First-principles data

Within PBEsol, the neutral lanthanum vacancy (V<sub>La</sub>) (site 1 of 4) in Y<sub>2</sub>La<sub>4</sub>O<sub>9</sub> (Cm) (calculated in a cell of 30 atoms) is found to have a total magnetization of the cell of 3 μ_B and a largest atomic spin magnetic moment of 0.594 μ_B. Within PBEsol, As substituting for S in Be2SSe (I-42d) (1 in 8) (remark: doubtful) is found to have a total magnetization of the cell of 0.331 μ_B and a largest atomic spin magnetic moment of 0.092 μ_B. Within v2-sregTM, iron on the palladium site (Fe<sub>Pd</sub>) in PdSiS<sub>3</sub> (C2/m) (on 1 of 6 sublattice sites) is found to have a total magnetization of the cell of 2.004 μ_B and a largest atomic spin magnetic moment of 1.939 μ_B. Te substituting for Cl (site 1 of 2) in Rb4HCl3 (Cmmm) (1 in 12) was studied in PBEsol, where its total magnetization of the cell equals 1 μ_B and its largest atomic spin magnetic moment equals 0.271 μ_B. Within PBEsol+SOC, Zr substituting for Hg in HgTe (F-43m) (1 in 16) (remark: doubtful: the moment doesn't fit the electron count, so bands are partly filled on this k-mesh) is found to have a total magnetization of the cell of 0.997 μ_B, a largest atomic spin magnetic moment of 0.503 μ_B and a largest absolute orbital contribution to an atom's magnetic moment of 0.016 μ_B. Within vdW-DF-C09, the neutral phosphorus vacancy (V<sub>P</sub>) (site 1 of 2) in P<sub>2</sub>S<sub>7</sub> (P-1) (calculated in a cell of 36 atoms) is found to have a total magnetization of the cell of 1 μ_B and a largest atomic spin magnetic moment of 0.372 μ_B. Neutral antisite tellurium on the cadmium sublattice (Te<sub>Cd</sub>) (next to 4 S) in ZnCd<sub>3</sub>S<sub>2</sub>Te<sub>2</sub> (Pmm2) (calculated in a cell of 32 atoms) was studied in LDA, where its total magnetization of the cell equals 1.998 μ_B and its largest atomic spin magnetic moment equals 1.131 μ_B. Within r²SCAN, the neutral silver vacancy (V<sub>Ag</sub>) (site 1 of 2) in BiTlAg<sub>2</sub>Cl<sub>6</sub> (R3) (calculated in a cell of 30 atoms) (remark: doubtful: the moment doesn't fit the electron count, so bands are partly filled on this k-mesh) is found to have a total magnetization of the cell of 0.643 μ_B and a largest atomic spin magnetic moment of 0.142 μ_B. Within optB88-vdW, yttrium on the calcium site (Y<sub>Ca</sub>) in CaSrGe (P4/nmm) (on 1 of 8 sublattice sites) (remark: doubtful: the moment doesn't fit the electron count, so bands are partly filled on this k-mesh) is found to have a total magnetization of the cell of 0.777 μ_B and a largest atomic spin magnetic moment of 0.088 μ_B. Mn substituting for Si (site 1 of 2) in alpha-Si3N4 (P31c) (1 in 24) was studied in BLYP, where its total magnetization of the cell equals 3 μ_B and its largest atomic spin magnetic moment equals 2.549 μ_B. Iron on the zinc site (Fe<sub>Zn</sub>) (site 1 of 3) in ordered Hg<sub>0.4</sub>Zn<sub>0.6</sub>Se (Cm) (on 1 of 9 sublattice sites) was studied in LDA (remark: doubtful: the moment doesn't fit the electron count, so bands are partly filled on this k-mesh), where its total magnetization of the cell equals 4.222 μ_B and its largest atomic spin magnetic moment equals 3.515 μ_B. Lu substituting for Ba (12-fold site) in Ba3SrNb2O9 (P-3m1) (1 in 9) was studied in r²SCAN, where its total magnetization of the cell equals 1 μ_B and its largest atomic spin magnetic moment equals 0.083 μ_B. Within PBEsol+D3, barium on the potassium site (Ba<sub>K</sub>) (next to 6 Cl) in AuK<sub>5</sub>Cl<sub>4</sub> (C2/m) (on 1 of 25 sublattice sites) (remark: doubtful) is found to have a total magnetization of the cell of 0.000 μ_B and a largest atomic spin magnetic moment of 0.000 μ_B. Within r²SCAN, chromium on the boron site (Cr<sub>B</sub>) in AgBC<sub>4</sub>N<sub>4</sub> (P-43m) (on 1 of 4 sublattice sites) is found to have a total magnetization of the cell of 3 μ_B and a largest atomic spin magnetic moment of 2.470 μ_B. Within HSEsol, manganese on the titanium site (Mn<sub>Ti</sub>) in RhTi<sub>2</sub> (I4/mmm) (on 1 of 18 sublattice sites) (remark: doubtful) is found to have a total magnetization of the cell of 2.789 μ_B. Oxygen on the chlorine site (O<sub>Cl</sub>) (3-fold site) in Y<sub>2</sub>NCl<sub>3</sub> (Pbcn) (on 1 of 12 sublattice sites) was studied in r2SCAN+D3(BJ)-ATM, where its total magnetization of the cell equals 1 μ_B and its largest atomic spin magnetic moment equals 0.761 μ_B. Within HSE06, a neutral H interstitial in SrCa2CuF8 (P-1) (36-atom cell) is found to have a total magnetization of the cell of 2 μ_B and a largest atomic spin magnetic moment of 0.768 μ_B. The neutral fluorine vacancy (V<sub>F</sub>) (site 3 of 3) in GaCrInF<sub>6</sub> (C2) (calculated in a cell of 27 atoms) was studied in r²SCAN, where its total magnetization of the cell equals 11 μ_B and its largest atomic spin magnetic moment equals 3.304 μ_B. Zirconium on the vanadium site (Zr<sub>V</sub>) in V<sub>2</sub>Ca<sub>3</sub>O<sub>8</sub> (C2/m) (on 1 of 8 sublattice sites) was studied in r²SCAN, where its total magnetization of the cell equals 1 μ_B and its largest atomic spin magnetic moment equals 0.676 μ_B. A neutral Ac-on-K antisite in KAcSeTe (R3m) (28-atom cell) was studied in PBEsol (remark: doubtful), where its total magnetization of the cell equals 0.191 μ_B and its largest atomic spin magnetic moment equals 0.018 μ_B. Within r²SCAN, the neutral oxygen vacancy (Vac<sub>O</sub>) (site 3 of 4) in VMnMgP<sub>2</sub>O<sub>8</sub>F<sub>2</sub> (P-1) (calculated in a cell of 30 atoms) is found to have a total magnetization of the cell of 12 μ_B and a largest atomic spin magnetic moment of 3.996 μ_B. K substituting for Sr in BaSrNCl (R3m) (1 in 7) was studied in TASK, where its total magnetization of the cell equals 0.994 μ_B and its largest atomic spin magnetic moment equals 0.203 μ_B. Co substituting for Nb in LiNbO2 (P63/mmc) (25% Co) was studied in TASK (remark: doubtful: the moment doesn't fit the electron count, so bands are partly filled on this k-mesh), where its total magnetization of the cell equals 3.722 μ_B and its largest atomic spin magnetic moment equals 2.874 μ_B. Within LDA, the neutral bromine vacancy (V<sub>Br</sub>) (site 1 of 3) in PbGe<sub>2</sub>Br<sub>6</sub> (R-3m) (calculated in a cell of 36 atoms) (remark: doubtful: the moment doesn't fit the electron count, so bands are partly filled on this k-mesh) is found to have a total magnetization of the cell of 0.557 μ_B and a largest atomic spin magnetic moment of 0.135 μ_B. Within optPBE-vdW, iodine on the sulfur site (I<sub>S</sub>) (5-fold site) in Y<sub>2</sub>OS<sub>2</sub> (P2<sub>1</sub>/c) (on 1 of 16 sublattice sites) is found to have a total magnetization of the cell of 0.981 μ_B and a largest atomic spin magnetic moment of 0.091 μ_B. Ge substituting for Cu in 2H-YCuO2 (P63/mmc) (1 in 8) was studied in r²SCAN, where its total magnetization of the cell equals 1 μ_B and its largest atomic spin magnetic moment equals 0.123 μ_B. Se substituting for I in AgFeI4 (I-4) (25% Se) was studied in PBEsol (remark: not the ground state), where its total magnetization of the cell equals 3.97 μ_B and its largest atomic spin magnetic moment equals 3.084 μ_B. Within DD-PBE0, the neutral antimony vacancy (V<sub>Sb</sub>) (site 1 of 7) in Al<sub>6</sub>InSb<sub>7</sub> (R3m) (calculated in a cell of 42 atoms) (remark: doubtful) is found to have a total magnetization of the cell of 0.000 μ_B and a largest atomic spin magnetic moment of 0.000 μ_B. Within HSE06, the neutral titanium vacancy (V<sub>Ti</sub>) (next to 3 C and 3 N) in Cr<sub>2</sub>Ti<sub>3</sub>C<sub>2</sub>N<sub>3</sub> (R-3m) (calculated in a cell of 40 atoms) is found to have a total magnetization of the cell of 22 μ_B and a largest atomic spin magnetic moment of 2.571 μ_B. A neutral Cs vacancy (7-fold site) in Cs2Se2O5 (P1) (27-atom cell) was studied in EV93, where its total magnetization of the cell equals 1.004 μ_B and its largest atomic spin magnetic moment equals 0.128 μ_B. Within r2SCAN+rVV10, Ta substituting for Zn in Cu2ZnSiS4 (Pmn21) (1 in 4) is found to have a total magnetization of the cell of 1 μ_B and a largest atomic spin magnetic moment of 0.536 μ_B. The neutral cadmium vacancy (V<sub>Cd</sub>) (site 4 of 4) in Hg<sub>3</sub>Cd<sub>4</sub>MgS<sub>8</sub> (P3m1) (calculated in a cell of 48 atoms) was studied in r²SCAN (remark: doubtful: the moment doesn't fit the electron count, so bands are partly filled on this k-mesh), where its total magnetization of the cell equals 1.475 μ_B and its largest atomic spin magnetic moment equals 0.303 μ_B.